Computed values

Si self-diffusion in bulk diamond-cubic Si (charge 0) was studied in DD-PBE0 (remark: not checked against measurements; not relaxed in its magnetic state), where its migration barrier of the Si vacancy equals 0.33 eV.